Simulation summary

Within r²SCAN+U and HSE06, monoclinic CrB2O4 in C2/c is found to have a wavenumber of the highest-lying longitudinal polar phonon of 1256 cm^-1.
La3Au3Bi4 in I-43d was studied in r²SCAN and r²SCAN+rVV10, where its wavenumber of the highest-lying longitudinal polar phonon equals 134 cm^-1.